{"compound": "In2AlGaAs3Sb", "space_group": "Amm2", "system": "Amm2 order with 50% unlike pairs", "method": "vdW-DF-cx", "remark": "doubtful: it includes the strain energy of another functional's geometry", "energy relative to the Pmm2 order [meV/atom]": 7.840}
{"compound": "ordered Hg0.5Cd0.5Se0.5Te0.5", "space_group": "Pm", "method": "PBEsol", "energy relative to the Pmm2 order [meV/atom]": -1.107}
{"compound": "ordered In0.5Ga0.5P0.5Sb0.5", "space_group": "Ima2", "method": "PBE", "energy relative to the Pmm2 order [meV/atom]": 2.926}
{"compound": "ordered In0.75Al0.25P0.5As0.5", "space_group": "Fmm2", "system": "50% unlike-species pairs, Amm2 ordering", "method": "WC", "remark": "doubtful: it includes the strain energy of another functional's geometry", "energy relative to the Pmm2 order [meV/atom]": -4.979}
{"compound": "GaAlPBi", "space_group": "Ima2", "method": "PBE", "energy relative to the Pmm2 order [meV/atom]": 11.01}
{"compound": "TaScBa2O6", "space_group": "P4/mmm", "system": "67% unlike-species pairs, P4/mmm ordering", "method": "HSEsol", "remark": "doubtful: it includes the strain energy of another functional's geometry", "energy relative to the Pmm2 order [meV/atom]": -38.19}
{"compound": "ordered Ga0.5Al0.5P0.5Sb0.5", "space_group": "Pm", "method": "PBEsol", "energy relative to the Pmm2 order [meV/atom]": -0.781}
{"compound": "TaMo3As4", "space_group": "Fmm2", "method": "r2SCAN+rVV10", "remark": "doubtful: it includes the strain energy of another functional's geometry", "energy relative to the Pmm2 order [meV/atom]": -0.102}